First-principles data

According to rev-vdW-DF2, surface decomposition of CH3I* to CH3* + I* on the Al termination of Ni2Al3(10-11) (remark: this method missed its lab check) has an activation energy from the adsorbed reactant of 0.32 eV and a TS energy vs. gas-phase reactant of -0.35 eV.
According to r2SCAN meta-GGA, a Ga atom (bonded to 4 O; 2.79 Å from the defect) at an O vacancy (charge 0; the missing O was bonded to 3 Ga; nearest metals Ga at 1.5 Å, In at 2.2 Å, Ga at 2.8 Å, Ga at 2.9 Å and Ga at 3.4 Å) in amorphous In-Ga mixed oxide with a molar In-to-Ga ratio of 1:2 (remark: not checked against measurements; a learned potential made the glass; with the core hole its sign may differ) has an initial-state chemical shift of the Ga 1s binding energy from its mean in the defect-free film of 0.03 eV and a change in the atom's initial-state Ga 1s binding energy on introducing the defect of 0.02 eV.
According to r2SCAN ΔSCF on r2SCAN+rVV10 geometries, a Hf atom (bonded to 4 N, and to F of the surface) of intact adsorbed Hf(NMe2)4 on a-HfO2 (6.7 F/nm²) (coverage 0.84 × 10¹⁴ cm⁻²) (remark: its lab check passed, but had no case like this; one small patch, and a learned potential made the glass; the surface is metastable, as it has a lower form; less sure for a transition metal in a compound) has a ΔBE(Hf 4f7/2) vs. the substrate peak of -0.23 eV, an initial-state contribution to the Hf 4f7/2 core-level shift relative to the substrate peak of -0.19 eV and a Hf 4f7/2 final-state shift vs. the substrate line of -0.04 eV.
At the HSE06 hybrid DFT level, the N-for-O substitution in amorphous In-Zn oxide with 5 In to every 1 Zn (EF at the conduction band edge, referenced to half the total energies of N2 and O2) (remark: a learned potential made the glass; not checked against measurements, and a related check on crystals missed) shows a formation energy standard deviation among defect sites, charge -1 of 0.29 eV.
According to HSE06 hybrid DFT, the Ga_As centre near the interface of Al2O3-capped In0.5Ga0.5As(110) (d = 5.1 Å from interface 1 on the In0.5Ga0.5As side, upper In0.5Ga0.5As (110) face contacting Al2O3, 2×Ga + 2×In coordination) (remark: one site in one model; this method missed its lab check) has a trap energy ET − Ev in In0.5Ga0.5As band-edge reference, vertical transition -1 → 0 of 0.06 eV, a Franck-Condon relaxation energy in charge state 0 after the vertical transition from -1 of 0.23 eV and a mass-weighted displacement ΔQ between charge states 0 and -1 of 4.7 amu^½ Å.
According to r2SCAN meta-GGA, a pair made of a P dopant on a Si site and a missing Si atom (P(Si)–v(Si)) in 4H-carborundum (lowest formation energy configuration for each q) (remark: the spin is unsure; not checked against measurements) has an Ω_rel at q = 0 of -0.2 Å3, a biaxial strain coefficient of the formation energy, (001) plane, tensile strain positive, charge state q = 0 of 12 meV/%, a strain derivative of the defect formation energy for uniaxial stress along [100] (tensile strain positive), charge state 0, minimum over defect orientations of 1 meV/% and a dE_f/dε for uniaxial stress ∥ [100] (ε > 0 in tension, q = 0, max. over orientations) of 7 meV/%.
According to rev-vdW-DF2, SiF adsorbed at the Si-terminated ZrSi2(021) surface, indexed with c < a < b has a shortest Si-Si bond length at the adsorbate/surface interface of 2.41 Å, a minimum adsorbate–surface Si–Zr distance of 2.94 Å and a fluorine–silicon bond length in the adsorbate of 1.62 Å.
According to HISS, the oxygen vacancy near the interface between amorphous Al2O3 and SnO(001) (3.8 Å from interface 2 in a-Al2O3, coordinated by 3 Al) (remark: one site in one model; shallow levels aren't counted) has an equilibrium defect charge state across the full band gap of SnO of 0.00 e.
According to RPBE//rev-vdW-DF2, Al(CH3CH(CH2)CH3)3* + RuCl4* → Al(CH3CH(CH2)CH3)3Cl* + RuCl3* on the Al/Ru-terminated RuAl(110) surface (remark: this method puts whole depositions too far uphill) has a reaction energy with each species adsorbed separately of 0.94 eV.
At the HSE06-D3(BJ) level, the band of the Al-N stretch of N bonded to Al and two C (one mode per cell) at the reacting site after the step Hf(NMe2)4 → Hf(NMe2)3* + NMe2* on bare AlN(10-10) (0.9 nm² cell) (remark: not checked against measurements; this method's intensities are noisy here, and weak ones by twofold or more; the product may have lower forms; less sure, as it couples to atoms that were held) shows an infrared intensity per cell for polarization perpendicular to the surface of 3.1 km/mol.
At the rev-vdW-DF2 level, a single V adatom on bare Ti-terminated TiN(111) (remark: the same calculation in r2SCAN+rVV10 missed its lab check on barriers; the program warned about an electronic state) shows an activation energy for adatom hopping along the easiest direction of 0.137 eV.
According to ωB97X-D3(BJ), gaseous GeH(OCH3)3 has a dipole moment of 1.61 D.
At the HSE06 on r2SCAN geometries level, a Ga atom (bonded to 4 O; 3.26 Å from the defect) at interstitial H (charge -1; as H on metal; nearest metals In at 1.8 Å, In at 2.2 Å, Zn at 2.4 Å, Ga at 3.1 Å and Ga at 3.3 Å) in amorphous InGaZnO4 (remark: such values missed their lab check; a learned potential made the glass; usually not the lowest form at this charge; includes a lasting rearrangement of the glass) shows a ⁷¹Ga C_Q of 17.4 MHz.
At the PW6B95-D3(BJ)//ωB97X-D3(BJ) level, the gas-phase protolysis SiH2(N(CH3)2)(NH2) + NH3 → SiH(N(CH3)2)(NH2)2 + H2 (remark: the same calculation in ωB97M-V missed its lab check on activation energies) shows a ΔH‡ (298 K, singlet path, vs. separated reactants) of 128.2 kJ/mol.
At the HSE06 hybrid DFT level, Mg on Ga's site near the interface of amorphous SiO2 on amorphous InGaZnO4 (model 2) (3.9 Å into the amorphous InGaZnO4 from interface 1) (remark: one site in one model; a metastable level; involves a charge at which the stack's own anions bond to each other; this method missed its lab check) shows a thermodynamic charge-state transition energy (+1/0) measured from the valence band top of amorphous InGaZnO4 of 1.71 eV.
At the r2SCAN on r2SCAN+rVV10 geometries level, a wurtzite ZnO (0001) slab model (space group P63mc, 7 cation layers, no substrate) (2×2 cell, with 2 × (OH⁻ added on the positive face and H⁺ added on the negative face), doped with 2 N for O and 1 O vacancy per 36 Å² cell, dopants in the outermost cation layer at the polarization's positive face) (remark: the same calculation in r2SCAN+rVV10 missed its lab check; unsure, as the film's gap is nearly or fully closed in r2SCAN+rVV10 with the dopants in the middle) shows an energy change on dopant segregation from the middle of the slab (negative if energetically preferred) of -1.951 eV per N.
According to HSE06 on r2SCAN geometries, a Ga atom (bonded to 4 O; to 5 O without the defect; 2.39 Å from the defect) at an O vacancy holding one H (charge -1; as H on metal; the missing O was bonded to 2 In, 1 Ga and 1 Zn; nearest metals In at 1.8 Å, In at 2.2 Å, Ga at 2.4 Å, Zn at 2.8 Å and Zn at 3.4 Å) in amorphous In-Ga-Zn-O (In:Ga:Zn = 2:1:3) (remark: such values missed their lab check; a learned potential made the glass; it may ionize in a larger cell; metals trap two of the electrons, and in HSE06 such forms are almost never as stable as charge +1; includes a lasting rearrangement of the glass) has a ⁷¹Ga C_Q of 25.3 MHz.
At the PBEsol ΔSCF on r2SCAN+rVV10 geometries level, a surface Ti atom (bonded to 5 O, and to F of the adsorbate; 1.6 Å below the adsorbate-free surface's top heavy atom) beside reacted HF (split into F (on Ti) and H (on O)) on OH-terminated anatase TiO2(001) (4.7 terminal OH nm⁻²) (coverage 0.78 × 10¹⁴ cm⁻²) (remark: its lab check passed, but had no case like this; the real surface's full reconstruction is left out; its calibration, in a metal, may not carry over; other products may be lower; less sure for a transition metal in a compound) shows a binding energy Eb of the titanium 2p3/2 level with respect to the vacuum level of the surface without adsorbates (calibrated to one measured line) of 463.28 eV.
According to HSE06 hybrid DFT, interstitial O near the interface of amorphous Hf0.5Zr0.5O2 on amorphous SiO2 (1.2 Å into the amorphous Hf0.5Zr0.5O2 from interface 1, bonded to 3 Zr at charge +1, bonded to 3 Zr at charge -2) (remark: one site in one model; the defect moves or rebonds away from this site) has a spin-only total magnetic moment of the supercell, charge state -1 of 1 μ_B, a nearest-neighbour distance of the O atom (O–Zr), q = -1 of 2.055 Å, an IAO atomic charge of O for the defect in charge state -1 of -0.78 e and a Hirshfeld spin on the main spin-bearing atom, O, q = -1 of 0.51 μ_B.
According to PBE0-D3(BJ)/SMD//B3LYP-D4, the oxidation of the SiGe model compound Si(GeH3)3–H at the Si–H bond with ClO⁻ in aqueous solution (3 extra explicit H2O, [etchant] = 1 M, multistep oxidation pathway) (remark: this method missed its lab check; the change with temperature is unreliable; only the oxidant's O transfer was searched, and its Cl transfer may be much faster) has a log10 of the reaction rate per bond in 1/s from the Eyring equation at 80 °C with 1 M etchant of -0.4.
At the DD-r2SCAN level, a pair made of a Si dopant on an Al site and a Zr dopant on an Al site (Si(Al)–Zr(Al)) in corundum (aluminum(III) oxide) (lowest formation energy configuration for each q) (remark: the pair may not be bound; not checked against measurements) shows a defect relaxation volume in charge state +2 at EF = E_VBM of 8.2 Å3, an Ω_rel for q = +2 with EF at the conduction-band minimum of 24.3 Å3, a ∂E^f/∂ε_biax, (001) plane, tensile ε > 0, q = +2, EF = VBM of -100 meV/%, a minimum ∂E_form/∂ε over orientations, uniaxial tension along [100] with lateral relaxation, charge state +2, Fermi level at Ev of -36 meV/% and a max. dE_f/dε over orientations (uniaxial stress ∥ [100], tensile ε > 0, q = +2, EF = E_VBM) of -34 meV/%.
According to RPBE//r2SCAN+rVV10, the reaction 1/2 H2(g) → H(surface) on bare ZrN(100) following hydrogen adsorption, 1.2 × 10¹⁴ cm⁻² H added (0.84 nm^2 surface supercell) (remark: not checked against measurements) has an integral reaction energy at this coverage, averaged from zero coverage of -0.03 eV.
At the r2SCAN ΔSCF level, an Al atom (bonded to 1 O at 1.90 Å and 7 Ti at 2.61 to 3.11 Å; 3.2 Å from the defect's centre; in the electrode's outer plane) at Al on Hf's site (2.9 Å into the amorphous HfO2 from the electrode's outer plane) in a stack of Ti3AlC(001)/a-HfO2/Ti3AlC(001) MIM structure (remark: atoms' shifts narrowly missed their lab check; one small model of the interface; includes a wider rearrangement of the stack; the stack's own moments are left out; the frozen core made Al's shifts 12% off in test molecules) shows an Al 2p XPS chemical shift from the mean line of the electrode interior in the defect-free stack of 0.37 eV.
At the HSE06 ΔSCF level, an O atom (bonded to 3 Hf at 2.04 to 2.21 Å; 1.8 Å into the amorphous HfO2 from the interface) in a stack of amorphous HfO2 on amorphous InGaZn4O7 (remark: atoms' shifts narrowly missed their lab check; one small model of the interface) shows an EB − ⟨EB⟩ for O 1s (average taken inside the amorphous HfO2) of 0.08 eV.
At the r2SCAN meta-GGA level, an In atom (neighbours O at 2.07, 2.08 and 2.09 Å; H at 1.71 Å; nearest metal Zn at 3.05 Å; 1.71 Å from the defect) at an O vacancy holding one H (charge -1; as H on metal; the missing O was bonded to 3 In and 1 Ga; nearest metals Ga at 1.6 Å, In at 1.8 Å, In at 2.3 Å, In at 2.7 Å and In at 3.4 Å) in amorphous In-Ga-Zn-O (In:Ga:Zn = 3:1:1) (remark: such values missed their lab check, which had only other elements; a learned potential made the glass; metals trap two of the electrons, and in HSE06 such forms are almost never as stable as charge +1) shows a ¹¹⁵In C_Q of -282 MHz and an asymmetry parameter η of the electric field gradient tensor of 0.19.
According to ωB97M-V/SMD//B3LYP-D4, Si–N bond rupture upon H3PO4 attack on the silicon nitride model compound SiF3-NHSi(NH2)3 in aqueous media (3 additional explicit water molecules, 1 M etchant, associative mechanism) (remark: this method missed its lab check; ωB97M-V's Si-N barriers are far below those from measured etch rates) has a Gibbs free energy barrier at 25 °C (largest rise from the reactants or any preceding minimum) of 36.0 kJ/mol and a log10 of the reaction rate per bond in 1/s from the Eyring equation at 25 °C with 1 M etchant of 6.5.
At the r2SCAN meta-GGA level, an O atom (bonded to 1 In and 3 Zn; 3.36 Å from the defect) at interstitial H (charge +1; as a hydroxyl; nearest metals Zn at 2.4 Å, Zn at 2.5 Å, Zn at 2.5 Å, In at 2.8 Å and Zn at 2.9 Å) in amorphous In-Zn mixed oxide with a molar In-to-Zn ratio of 2:1 (remark: not checked against measurements; a learned potential made the glass; without the cell's charged background, about 0.2 eV higher per unit of positive charge; with the core hole its sign may differ) shows an initial-state chemical shift of the O 1s binding energy from its mean in the defect-free film of 0.28 eV and a change in the atom's initial-state O 1s binding energy on introducing the defect of 0.05 eV.
According to r2SCAN meta-GGA, an O atom (bonded to 1 In and 2 Ga; 3.48 Å from the defect) at interstitial H (charge +1; as a hydroxyl; nearest metals Ga at 2.4 Å, In at 2.7 Å, Ga at 3.0 Å, Zn at 3.1 Å and Ga at 3.4 Å) in amorphous In-Ga-Zn-O (In:Ga:Zn = 1:4:1) (remark: such values missed their lab check; a learned potential made the glass) has a ¹⁷O quadrupolar coupling constant C_Q of 6.96 MHz and an asymmetry parameter η of the electric field gradient tensor of 0.17.
At the r2SCAN+rVV10 level, the reaction Si-O + HCl → Si-Cl + H-O of one molecule with one Si-O bond in amorphous SiO_x network with stoichiometry x = 1.5 (represented by Si44O66) (at one 1.66 Å bond picked for a low transition state, with the attacked Si bonded to 2 O and 2 Si, and the leaving O to 2 Si at an angle of 145° to the bond, at the transition state) (remark: the glass is a bond-switching model) shows a Bader charge on the attacked Si atom of 1.64 e, a Bader charge on the leaving O atom of -1.49 e, a Bader charge of the chlorine from the molecule of -0.72 e and a net atomic charge of the transferred H from Bader analysis of 0.66 e.
According to dielectric-dependent r2SCAN hybrid on r2SCAN geometries, Mn dopant on the Ga sublattice at the As-core Lomer dislocation (pure edge) in cubic gallium monoarsenide [F-43m] (Burgers vector 1/2⟨110⟩, line along ⟨110⟩, glide plane (001), core structure: 5/7 ring, one defect per 16.0 Å of line) (remark: the same calculation in r2SCAN missed its lab check in Si; includes the potential of a charged line, which depends on the cell; the crystal between the cell's cores is strongly sheared) has a defect–dislocation binding energy for q = -1, positive for attraction of 1.12 eV.
According to r2SCAN+rVV10//rev-vdW-DF2, Al–CH3CH(CH2)CH3 bond scission in adsorbed Al(CH3CH(CH2)CH3)2(EtCp) giving Al(CH3CH(CH2)CH3)(EtCp)* + CH3CH(CH2)CH3* on CoAl(110) with mixed Al/Co termination (remark: the same calculation in rev-vdW-DF2 missed its lab check; the program warned about an electronic state; an adsorbate's ring lies on the surface, and has nearly left its metal; the slab's lower magnetic state isn't used) has an activation energy from the adsorbed reactant of 0.25 eV.
According to r2SCAN meta-GGA, a Ga atom (bonded to 4 O; 3.06 Å from the defect) at interstitial H (charge -1; as H on metal; nearest metals Zn at 1.6 Å, Ga at 1.7 Å, Ga at 3.0 Å, Ga at 3.1 Å and Ga at 3.6 Å) in amorphous Ga-Zn mixed oxide with a molar Ga-to-Zn ratio of 5:1 (remark: such values missed their lab check; a learned potential made the glass; usually not the lowest form at this charge; the sign means little, as η is near 1) has a ⁷¹Ga C_Q of 13.6 MHz and an asymmetry parameter η of the electric field gradient tensor of 0.98.